Relaxed structures from a DFT study of interstitial Cu at the In core of the 30° Shockley partial in InP (F-43m)

They can include metastable forms and reference structures, such as a clean host or a free molecule. Learned potentials proposed many of the starting structures, and made any amorphous part.

The defect in the dipole's cell (CuIn288P288, charge +2, net moment 1 μB), relaxed in r2SCAN:
577
Lattice="22.3452 -20.4671 0.9988 21.172 20.4671 -0.9253 0 0 16.707" pbc="T T T"
P 13.007 9.787 -0.402
In 27.541 7.229 -0.257
P 27.513 9.779 -0.256
In 15.437 10.623 -0.274
In 29.903 10.656 -0.34
P 17.894 6.389 -0.226
P 25.142 6.377 -0.195
In 20.311 7.229 -0.191
P 20.285 9.783 -0.206
In 22.696 10.631 -0.202
P 15.471 13.188 -0.249
P 22.7 13.186 -0.163
In 17.896 14.036 -0.172
In 25.105 14.038 -0.198
In 25.209 3.826 -0.133
P 17.971 16.597 -0.08
P 25.132 16.592 -0.114
In 20.396 17.467 -0.058
In 15.859 0.444 0.037
In 22.936 0.417 0.028
P 13.522 -0.477 0.142
P 18.297 -3.828 0.209
In 20.703 -2.982 0.175
In 27.988 -3.017 0.25
In 13.55 -3.031 0.296
P 30.528 -7.233 0.4
P 32.986 -3.76 0.413
In 11.177 -6.56 0.486
In 32.951 -6.356 0.497
P 11.227 -4.047 0.497
P 8.737 -7.274 0.622
In 6.347 -3.002 0.74
In 35.431 -2.969 0.847
P 6.394 -0.44 0.874
In 4.061 0.471 0.994
P 42.965 -0.441 1.1
In 40.578 0.427 1.164
P 4.408 3.005 1.247
P 35.654 -0.417 1.267
In 6.861 3.833 1.308
P 6.922 6.389 1.425
In 35.982 3.927 1.532
P 9.976 -0.635 1.633
P 35.979 6.463 1.56
In 9.36 7.2 1.622
P 11.893 2.923 1.72
P 33.562 3.174 1.748
In 31.123 7.334 1.737
P 31.127 9.865 1.741
In 11.797 10.656 1.671
In 14.302 3.826 1.847
P 14.245 6.383 1.767
P 28.765 6.379 1.819
P 16.655 9.785 1.826
In 26.308 10.632 1.84
In 28.834 3.821 1.879
P 21.523 6.378 1.904
In 16.669 7.226 1.854
In 23.93 7.229 1.893
P 23.903 9.782 1.883
In 19.075 10.63 1.881
P 19.095 13.189 1.919
P 26.306 13.185 1.876
In 21.51 14.043 1.935
P 19.183 2.977 1.956
P 26.438 2.97 1.951
In 21.592 3.825 1.971
P 21.57 16.601 2.027
In 23.981 17.469 2.001
P 31.312 -0.471 2.079
P 24.163 -0.446 2.119
In 12.245 0.412 2.146
In 19.344 0.429 2.137
In 26.548 0.42 2.099
In 33.541 0.683 2.13
In 21.949 -16.615 2.249
P 16.946 -0.425 2.188
P 19.538 -17.482 2.296
P 22.008 -14.059 2.336
In 24.426 -13.21 2.343
In 21.997 -6.392 2.345
P 21.928 -3.837 2.269
In 17.103 -2.977 2.303
In 24.338 -2.998 2.281
In 17.22 -13.175 2.399
P 24.446 -10.651 2.375
P 17.207 -10.627 2.428
In 19.618 -9.786 2.378
In 26.867 -9.811 2.423
P 19.585 -7.233 2.361
P 26.857 -7.249 2.393
P 14.71 -3.842 2.411
P 29.236 -3.843 2.374
In 31.662 -3.004 2.446
In 14.755 -6.396 2.45
In 29.279 -6.411 2.471
In 9.963 -3.098 2.479
P 31.727 -10.689 2.567
In 12.379 -9.803 2.57
P 12.359 -7.258 2.611
P 34.168 -7.231 2.612
In 7.531 -6.428 2.718
In 36.604 -6.418 2.828
P 7.56 -3.879 2.778
In 7.826 0.432 2.805
P 36.668 -3.851 2.918
In 39.118 -3.018 3.014
P 2.976 -0.439 3.102
P 39.369 -0.463 3.232
In 0.591 0.437 3.161
In 37.007 0.413 3.324
P 8.136 2.931 3.38
P 37.126 2.978 3.579
In 10.594 3.724 3.749
P 10.585 6.308 3.732
In 34.78 7.291 3.668
In 32.346 4.017 3.837
P 32.348 6.533 3.804
In 13.002 7.207 3.839
P 13.008 9.782 3.779
In 29.917 10.68 3.842
In 27.548 7.239 3.913
P 27.525 9.792 3.916
In 15.433 10.63 3.905
P 15.46 13.197 3.93
P 15.526 2.972 3.973
P 30.025 2.98 3.973
In 17.952 3.818 4.029
In 25.214 3.83 4.034
P 17.888 6.375 3.953
P 25.149 6.382 3.977
In 20.305 7.223 3.988
P 20.287 9.781 3.97
In 22.699 10.635 3.975
P 22.717 13.193 4.013
In 17.887 14.035 4.009
In 25.125 14.054 3.979
P 22.818 2.971 4.063
P 17.95 16.596 4.109
P 25.193 16.614 4.061
In 20.373 17.461 4.124
P 27.727 -0.459 4.209
P 20.576 -0.438 4.213
In 15.66 0.427 4.239
In 22.964 0.421 4.198
In 30.089 0.417 4.152
P 23.134 -17.474 4.337
In 25.556 -16.612 4.343
In 18.354 -16.612 4.398
P 25.629 -14.055 4.437
In 20.809 -13.201 4.431
P 23.209 -7.242 4.441
P 18.318 -3.838 4.384
P 25.563 -3.849 4.388
In 20.718 -2.989 4.352
In 27.978 -3.007 4.436
P 13.221 -0.432 4.372
P 18.397 -14.055 4.475
In 28.055 -13.213 4.505
P 28.09 -10.65 4.523
P 20.816 -10.644 4.465
In 16.008 -9.788 4.528
In 23.232 -9.799 4.461
P 15.977 -7.241 4.521
In 18.38 -6.39 4.453
In 25.627 -6.407 4.47
In 13.477 -2.982 4.478
P 13.604 -10.642 4.625
In 30.517 -9.811 4.637
P 30.53 -7.233 4.578
P 32.989 -3.763 4.576
In 32.952 -6.354 4.675
In 11.115 -6.349 4.674
P 11.059 -3.761 4.691
P 8.731 -7.241 4.801
In 6.435 -2.995 4.909
In 35.449 -3.003 5.006
P 6.739 -0.436 4.998
In 4.295 0.429 5.137
P 42.882 -0.445 5.288
In 33.549 0.673 5.32
P 35.786 -0.465 5.407
In 40.501 0.433 5.363
P 4.446 2.983 5.415
In 6.886 3.816 5.466
P 6.933 6.378 5.588
In 35.978 3.92 5.676
P 35.98 6.457 5.741
In 9.365 7.2 5.791
In 11.797 10.66 5.848
P 11.842 2.888 5.928
P 33.571 3.134 5.867
P 14.231 6.359 5.95
In 31.129 7.319 5.908
P 31.127 9.855 5.915
In 14.274 3.795 6.037
In 28.786 3.853 6.038
P 28.753 6.403 6
In 16.658 7.214 6.029
P 16.651 9.776 5.999
In 26.308 10.624 6.014
P 19.191 2.976 6.129
P 26.407 2.971 6.132
In 21.6 3.824 6.143
P 21.526 6.377 6.079
In 23.933 7.225 6.067
P 23.902 9.778 6.059
In 19.073 10.624 6.056
P 19.098 13.184 6.09
P 26.3 13.176 6.058
In 21.512 14.043 6.106
P 31.432 -0.413 6.202
P 21.577 16.601 6.192
In 23.987 17.478 6.158
P 16.966 -0.435 6.285
P 24.142 -0.448 6.307
In 19.358 0.427 6.274
In 26.522 0.419 6.281
In 21.936 -16.611 6.432
P 19.523 -17.479 6.479
P 22.003 -14.055 6.515
In 24.419 -13.199 6.522
P 19.582 -7.234 6.546
In 21.994 -6.394 6.526
P 14.71 -3.853 6.537
P 21.923 -3.84 6.455
P 29.254 -3.825 6.545
In 17.102 -2.986 6.459
In 24.332 -2.998 6.461
In 17.217 -13.177 6.575
P 17.205 -10.628 6.613
P 24.447 -10.642 6.552
In 19.616 -9.787 6.559
In 26.869 -9.803 6.603
P 26.864 -7.24 6.569
In 14.76 -6.405 6.608
In 29.287 -6.394 6.647
In 31.677 -2.955 6.6
In 12.104 0.405 6.567
P 31.729 -10.69 6.742
In 12.375 -9.811 6.706
P 12.361 -7.267 6.701
P 34.165 -7.229 6.791
In 7.524 -6.441 6.911
In 9.928 -3.097 6.92
In 36.597 -6.408 7.014
P 7.528 -3.897 7.001
P 36.647 -3.84 7.116
In 39.092 -3.001 7.199
P 3.005 -0.427 7.189
In 7.682 0.449 7.232
In 0.612 0.437 7.275
P 39.281 -0.441 7.434
In 36.9 0.468 7.563
P 8.092 2.967 7.583
P 9.933 -0.625 7.745
P 37.099 3.014 7.759
In 34.765 7.298 7.842
In 10.562 3.744 7.946
P 10.576 6.323 7.912
In 32.337 3.93 7.965
P 32.354 6.472 7.96
In 12.998 7.213 8.016
P 13.008 9.787 7.956
In 29.905 10.654 8.017
P 15.558 2.977 8.146
P 29.987 3.007 8.125
P 17.896 6.388 8.129
In 27.537 7.233 8.098
P 20.286 9.782 8.148
P 27.512 9.783 8.098
In 15.435 10.628 8.079
P 15.468 13.194 8.101
In 30.139 0.465 8.232
P 22.805 2.966 8.246
In 17.97 3.837 8.201
In 25.202 3.825 8.219
P 25.139 6.376 8.159
In 20.313 7.227 8.163
In 22.698 10.629 8.152
P 22.701 13.185 8.191
In 17.894 14.039 8.179
In 25.106 14.036 8.156
P 25.132 16.591 8.24
P 27.768 -0.443 8.35
P 17.966 16.599 8.269
In 20.392 17.469 8.293
P 20.532 -0.433 8.398
In 15.859 0.444 8.392
In 22.932 0.414 8.382
P 23.14 -17.475 8.505
In 25.565 -16.614 8.502
In 20.701 -2.985 8.53
P 13.523 -0.478 8.497
In 18.34 -16.61 8.579
P 25.632 -14.057 8.603
In 20.806 -13.201 8.611
P 20.819 -10.645 8.642
In 23.234 -9.799 8.64
P 23.214 -7.242 8.617
In 18.365 -6.386 8.632
In 25.631 -6.401 8.645
P 18.295 -3.831 8.564
P 25.572 -3.843 8.561
In 27.986 -2.991 8.601
P 18.394 -14.054 8.653
In 28.062 -13.225 8.672
P 28.091 -10.659 8.697
In 15.989 -9.786 8.706
P 15.956 -7.233 8.703
P 32.976 -3.755 8.745
In 13.55 -3.031 8.65
P 13.576 -10.62 8.801
In 30.517 -9.813 8.811
P 30.528 -7.235 8.754
In 11.178 -6.561 8.842
In 32.947 -6.343 8.849
P 11.228 -4.047 8.852
P 8.738 -7.275 8.977
In 6.347 -3.001 9.095
In 35.417 -2.947 9.196
P 6.393 -0.439 9.228
In 4.06 0.471 9.348
P 42.948 -0.437 9.443
In 40.556 0.428 9.5
P 35.626 -0.402 9.605
P 4.409 3.004 9.602
In 6.862 3.833 9.662
P 6.922 6.39 9.779
In 35.937 3.906 9.869
P 35.974 6.448 9.91
P 9.976 -0.634 9.988
P 33.523 3.154 10.042
In 9.361 7.202 9.976
In 11.795 10.665 10.026
P 11.894 2.923 10.074
P 14.246 6.383 10.121
In 31.138 7.303 10.054
P 31.131 9.842 10.086
In 14.304 3.826 10.201
In 28.798 3.846 10.229
P 28.759 6.398 10.178
In 16.669 7.228 10.206
In 23.932 7.227 10.249
P 16.655 9.788 10.177
P 23.904 9.781 10.238
In 19.075 10.632 10.234
In 26.309 10.631 10.195
P 26.306 13.185 10.231
P 31.261 -0.463 10.328
P 19.185 2.976 10.311
P 26.416 2.969 10.31
In 21.595 3.823 10.327
P 21.525 6.377 10.26
P 19.093 13.191 10.271
In 21.508 14.045 10.287
In 26.556 0.417 10.428
P 21.567 16.603 10.379
In 23.979 17.47 10.353
P 16.947 -0.426 10.543
P 24.167 -0.445 10.469
In 12.245 0.412 10.5
In 19.346 0.428 10.493
In 33.497 0.675 10.536
In 21.937 -16.617 10.604
P 21.928 -3.838 10.623
In 24.338 -2.997 10.632
P 19.523 -17.483 10.65
P 22.004 -14.061 10.69
In 24.423 -13.211 10.698
P 24.444 -10.652 10.729
In 19.614 -9.789 10.731
P 26.855 -7.25 10.745
P 19.584 -7.236 10.715
In 21.995 -6.393 10.698
P 29.23 -3.844 10.72
In 17.103 -2.978 10.657
In 17.209 -13.182 10.75
P 17.204 -10.633 10.781
In 26.866 -9.812 10.776
In 14.754 -6.399 10.804
In 29.276 -6.407 10.822
P 14.71 -3.845 10.765
In 9.963 -3.098 10.834
In 31.646 -2.971 10.764
P 31.728 -10.687 10.921
In 12.377 -9.811 10.923
P 12.358 -7.265 10.966
P 34.165 -7.221 10.964
In 7.531 -6.428 11.072
P 7.56 -3.879 11.132
In 36.602 -6.41 11.179
In 7.825 0.432 11.159
P 36.663 -3.845 11.263
In 39.114 -3.016 11.365
P 2.968 -0.438 11.452
In 0.58 0.436 11.507
P 39.378 -0.465 11.578
In 37.001 0.372 11.677
P 8.137 2.931 11.734
P 37.088 2.953 11.922
In 34.778 7.278 12.014
In 10.594 3.724 12.102
In 32.344 4.006 12.145
P 10.585 6.309 12.086
P 32.346 6.525 12.145
P 13.008 9.785 12.131
In 13.002 7.21 12.191
In 29.922 10.672 12.184
P 15.527 2.971 12.326
P 30.018 2.981 12.304
P 17.888 6.376 12.307
P 25.151 6.382 12.335
In 20.305 7.224 12.341
In 27.549 7.243 12.272
P 20.287 9.782 12.323
P 27.526 9.795 12.274
In 15.433 10.632 12.256
In 22.699 10.635 12.328
P 15.458 13.198 12.28
In 25.124 14.054 12.332
In 30.092 0.413 12.426
P 22.819 2.971 12.424
In 17.952 3.819 12.383
In 25.215 3.829 12.396
P 22.716 13.194 12.365
In 17.885 14.036 12.362
P 25.191 16.615 12.413
P 17.947 16.596 12.461
In 20.37 17.463 12.476
P 27.727 -0.457 12.551
P 20.583 -0.437 12.568
In 15.66 0.427 12.593
In 22.973 0.42 12.551
P 23.129 -17.475 12.688
In 18.318 -16.623 12.749
In 25.553 -16.611 12.695
P 18.319 -3.839 12.738
P 25.566 -3.849 12.741
In 20.719 -2.989 12.705
P 13.222 -0.433 12.725
P 18.387 -14.064 12.826
P 25.628 -14.055 12.79
In 20.8 -13.206 12.785
P 20.813 -10.648 12.818
In 23.229 -9.801 12.814
P 23.208 -7.243 12.794
In 18.38 -6.392 12.806
In 25.627 -6.407 12.822
In 13.477 -2.982 12.831
In 27.981 -3.002 12.781
In 28.055 -13.211 12.858
P 28.091 -10.647 12.875
In 16.006 -9.793 12.881
P 15.977 -7.244 12.875
P 30.534 -7.225 12.929
P 32.992 -3.725 12.915
P 13.605 -10.652 12.978
In 30.519 -9.804 12.989
In 11.115 -6.351 13.026
In 32.952 -6.324 13.022
P 11.059 -3.763 13.044
P 8.733 -7.247 13.151
In 6.434 -2.995 13.262
In 33.665 0.601 13.321
In 35.47 -2.994 13.367
P 6.735 -0.436 13.351
In 4.29 0.429 13.488
P 42.882 -0.444 13.642
In 40.5 0.429 13.715
P 35.875 -0.489 13.82
P 4.445 2.983 13.766
In 6.885 3.816 13.818
P 6.933 6.379 13.941
In 35.982 3.875 14.05
P 35.967 6.424 14.091
In 9.365 7.202 14.144
P 33.528 3.136 14.234
In 31.123 7.324 14.233
In 11.796 10.665 14.198
P 11.842 2.888 14.281
P 14.231 6.36 14.302
P 31.128 9.858 14.266
In 14.274 3.795 14.389
In 28.817 3.838 14.387
P 21.526 6.378 14.434
P 28.758 6.392 14.358
In 16.657 7.215 14.381
In 23.933 7.226 14.421
P 16.65 9.777 14.351
P 23.902 9.779 14.413
In 19.072 10.625 14.409
In 26.307 10.626 14.369
P 19.097 13.184 14.443
P 26.299 13.178 14.412
P 31.435 -0.407 14.521
P 19.191 2.977 14.483
P 26.428 2.975 14.494
In 21.599 3.824 14.5
In 21.511 14.043 14.459
P 21.576 16.602 14.544
In 23.986 17.479 14.511
P 16.968 -0.435 14.638
In 19.361 0.427 14.626
In 26.536 0.426 14.62
P 24.155 -0.446 14.665
P 19.513 -17.48 14.824
In 21.928 -16.613 14.78
P 21.926 -3.84 14.808
In 17.103 -2.985 14.812
In 24.335 -2.999 14.812
P 22.001 -14.056 14.867
In 17.205 -13.192 14.926
In 24.418 -13.198 14.875
P 24.448 -10.64 14.905
In 19.612 -9.793 14.912
P 19.581 -7.238 14.899
P 26.869 -7.235 14.922
In 21.993 -6.396 14.879
P 14.711 -3.852 14.891
P 29.27 -3.81 14.895
In 12.103 0.405 14.92
P 17.201 -10.64 14.966
In 26.871 -9.8 14.955
In 14.761 -6.404 14.96
In 29.293 -6.386 14.996
In 31.71 -2.969 14.978
P 31.729 -10.688 15.094
In 12.378 -9.811 15.054
P 12.361 -7.267 15.053
P 34.163 -7.222 15.137
Cu 32.034 1.674 15.176
In 7.525 -6.443 15.26
In 9.927 -3.097 15.273
In 36.6 -6.417 15.371
P 7.528 -3.899 15.352
P 36.656 -3.853 15.475
P 3.005 -0.426 15.543
In 39.099 -3.002 15.556
In 0.612 0.437 15.629
In 7.681 0.449 15.584
P 39.32 -0.447 15.81
In 36.946 0.46 15.936
P 8.091 2.967 15.935
P 9.932 -0.625 16.097
P 37.114 3.005 16.131
In 34.795 7.319 16.19
In 10.562 3.743 16.298
P 10.575 6.322 16.264
P 32.354 6.572 16.33
In 32.396 4.079 16.408
In 12.997 7.212 16.367
P 15.556 2.977 16.499
P 30.069 2.963 16.46
P 22.811 2.968 16.601
In 17.967 3.838 16.553
P 27.74 -0.465 16.722
In 30.111 0.361 16.671
P 20.536 -0.431 16.751
P 23.139 -17.474 16.853
In 18.354 -16.609 16.933
In 25.564 -16.614 16.853
P 25.57 -3.848 16.915
P 18.394 -14.054 17.005
P 25.632 -14.057 16.955
In 20.807 -13.201 16.963
In 28.062 -13.225 17.024
P 28.091 -10.658 17.049
P 20.819 -10.645 16.995
In 23.234 -9.8 16.993
P 23.214 -7.243 16.971
In 18.369 -6.383 16.984
In 25.631 -6.406 16.998
In 15.997 -9.777 17.058
P 15.96 -7.226 17.055
P 13.583 -10.604 17.153
In 30.517 -9.813 17.164
